Simulation summary

Formula	Space group	Method	Result	experiment
C10H22N2O	C2/c, No. 15	r²SCAN+rVV10	mean atomic volume 7.3 Å³/atom	-
Y4IrAg	F-43m, No. 216	r²SCAN	intensity reflection coefficient at 450 nm 60 %; intensity reflection coefficient at 550 nm 55 %; intensity reflection coefficient at 633 nm 51 %; intensity reflection coefficient at 650 nm 51 %	-
ammonium dithiocarbamate	Pca2_1, No. 29	r²SCAN+rVV10 shifted to the HSE06 gap	direct absorption onset at α = 1 μm⁻¹ 4.01 eV; calculated absorption onset relative to the band gap 0.30 eV; direct absorption onset at α = 10 μm⁻¹ 4.28 eV; direct-transition absorption coefficient α(589 nm) 0.00 per μm; limiting efficiency of a 0.5-micrometre-thick solar cell based on the direct absorption spectrum 0.1 %	-
perovskite sodium antimonate	-	r²SCAN	electron effective mass 0.49 m0	-
lanthanum aluminate	I4/mcm, No. 140	r²SCAN shifted to the HSE06 gap	ordinary index no at 589 nm (E ⊥ c) 2.06; index of refraction for c-polarized light (589 nm) 2.07	LaAlO3 (R-3c): refractive index 2 (single crystal, at 611 nm)
Ag5Au2Zn	Pbam, No. 55	r²SCAN	principal EFG component Vzz at the Zn site 1.90 ×10²¹ V/m²; EFG asymmetry parameter η at the Zn site 0.10; absolute value of the nuclear quadrupole coupling constant of zinc 5.62 MHz; highest ν_NQR(Zn) 1.68 MHz	-
ScNi6As4	P-6m2	r²SCAN	Sc-3d N(EF) per eV per Sc atom 0.49; Ni-3d N(EF) per eV per Ni atom 0.50; As-4s N(EF) per eV per As atom 0.062; As-4p N(EF) per eV per As atom 0.29	-
BaCaCuF6	Imma, No. 74	r²SCAN	convex hull distance ΔE_hull 69 meV/atom; cohesion energy 4.85 eV/atom; density 4.46 g cm⁻³	-
LaScPd	P4/nmm	r²SCAN	DOS at EF 1.09 per eV per atom	-
Y2GaSn	P2_1/m, No. 11	r²SCAN	formation energy from the elements -0.83 eV/atom	-
Cs4Rb3KBr8	R-3m, No. 166	r²SCAN+rVV10	splitting of the top two valence bands 0.00 eV	-
HfCr2Ga4	I4/mmm	r²SCAN+SOC	magnetocrystalline anisotropy K -0.92 MJ/m³; magnetic anisotropy energy (MAE) -0.31 meV per magnetic atom	-
Mn2Pd3	I4/mmm, No. 139	r²SCAN	DOS at EF 0.28 per eV per atom	-
Hf2PtAl3	R-3m, No. 166	r²SCAN	Fermi-level DOS including spin-orbit effects 0.46 per eV per atom; cohesive energy including spin-orbit coupling 5.48 eV/atom	-
strontium metaniobate	Pbam, No. 55	r²SCAN	electron effective mass 0.82 m0	-
La2NiSi3	Fmmm	r²SCAN	La-5d N(EF) per eV per La atom 1.05; La-4f N(EF) per eV per La atom 0.075; Ni-3d N(EF) per eV per Ni atom 0.56; Si-3p N(EF) per eV per Si atom 0.26	-
YMgPd	P-62m, No. 189	r²SCAN	ratio of absorption cross-section to particle volume for a small sphere suspended in water at wavelengths of 400 to 700 nm 27 μm²/μm³; ratio of absorption cross-section to particle volume for a small sphere suspended in water at wavelengths of 700 to 1350 nm 5.7 μm²/μm³	-
Ca8Ag2Bi	C2/m, No. 12	r²SCAN	bare intraband plasma frequency ħω_p 2.46 eV; minimum Drude plasma frequency over polarization directions 2.18 eV; lowest volume plasmon energy Ep 9.95 eV; localised surface plasmon Q factor (−ε1/ε2) for 633 nm light 0.83; solar absorptance of an opaque sample 39 %; luminous transmittance T_lum for a 10 nm thin film 49 %	-
Sr2Cu2O5	Pbam	r²SCAN	stiffness coefficient c11 189 GPa; stiffness coefficient c12 74.3 GPa; stiffness coefficient c13 91.5 GPa; stiffness coefficient c22 184 GPa; stiffness coefficient c23 101 GPa; stiffness coefficient c33 236 GPa	-
tungsten bronze K2LaNb5O15	-	r²SCAN	ab-plane effective electron mass 2.9 m0; c-axis electron effective mass 0.47 m0	-
Cs2ThU3O12	R-3m, No. 166	r²SCAN	absolute value of the nuclear quadrupole coupling constant of thorium 919 MHz; highest ν_NQR(Th) 276 MHz; principal EFG component Vzz at the U site -11.9 ×10²¹ V/m²; EFG asymmetry parameter η at the U site 0.52	-
YNb3(PO4)6	R3, No. 146	r²SCAN	B0 56 GPa	-
MgTi5N6	C2/m	HSE06	calculated energy gap 0.00 eV	-
ThRuHg	Cmcm, No. 63	r²SCAN	DOS at EF 0.45 per eV per atom	-
VMo2	Cmcm, No. 63	r²SCAN	Bader partial charge averaged over V sites 0.65 e; Bader partial charge averaged over Mo sites -0.33 e	-
RbNaZrBr6	P-31c	r²SCAN+SOC	spin splitting ΔEVB 0.00 meV; valence-band spin-splitting coefficient α 0.00 eV Å; conduction-band spin splitting 0.00 meV; spin-splitting parameter α of the conduction band 0.00 eV Å	-
Pt7ZnGe2	I4/mmm, No. 139	r²SCAN	platinum 5d occupation number per atom 9.1; platinum 5d band centre (filled states only, Fermi level at zero) -3.40 eV; zinc 3d occupation number per atom 10; zinc 3d band centre (filled states only, Fermi level at zero) -7.05 eV; germanium 4s occupation number per atom 1.4; germanium 4s band centre (filled states only, Fermi level at zero) -10.23 eV	-
PtU2S4	Fdd2, No. 43	r²SCAN shifted to the HSE06 gap	calculated absorption onset relative to the band gap 0.03 eV; direct absorption onset at α = 10 μm⁻¹ 1.70 eV; direct-transition absorption coefficient α(589 nm) 29 per μm; limiting efficiency of a 0.5-micrometre-thick solar cell based on the direct absorption spectrum 31.3 %	-
Fr2GdAgCl6	Fm-3m, No. 225	r²SCAN+rVV10	Weiss temperature -0.71 K	-
SmMgPd	P-62m, No. 189	r²SCAN	ε2 at 0.5 eV excluding the intraband (Drude) term 94; ε2 at 0.75 eV excluding the intraband (Drude) term 58; ε2 at 1 eV excluding the intraband (Drude) term 38; ε2 at 1.25 eV excluding the intraband (Drude) term 20; ε2 at 1.5 eV excluding the intraband (Drude) term 19; ε2 at 2 eV excluding the intraband (Drude) term 16	-
RbPdH3	P63/mmc	r²SCAN	intensity reflection coefficient at 450 nm 39 %; intensity reflection coefficient at 550 nm 39 %; intensity reflection coefficient at 633 nm 39 %; intensity reflection coefficient at 650 nm 38 %	-
Ba3Ta2O8	R-3m, No. 166	r²SCAN	ab-plane effective electron mass 0.40 m0; c-axis electron effective mass 0.62 m0	-